First-principles data

We ran rev-vdW-DF2 on CV2 in P-3m1 and found that its density of states within about 0.4 eV of the Fermi level is 0.655 states/eV per atom.

When P substituting for S in Ag2CdSnS4 in I-42m (1 in 16) is calculated with hybrid DFT (HSE06) (remark: doubtful: it includes the strain energy of another functional's geometry), the substitution energy is 1.91 eV.

When As substituting for Mn in MnAl6 in Cmcm (1 in 4) is calculated with hybrid DFT (HSE06), the substitution energy is 0.89 eV.

When a Si-on-Ga substitution (SiGa) (site 3 of 4) in InGa2P3 in P3m1 (1 of 12 replaced) is calculated with DFT (r2SCAN), the lattice constant a is 3.965 Å, the lattice constant c is 19.38 Å, the mean distance from the doped site to its 4 nearest neighbours is 2.300 Å and the change in volume per atom is 0.017 %.